## Bi2Ta3Nb3S12 (P-62m)
DFT-HSE06 results
magnetic moment: 0.00 μB/atom

## CsLi11B2P2(PO4)4 (Imm2)
r2SCAN+rVV10 results
magnetic moment: 0.00 μB/atom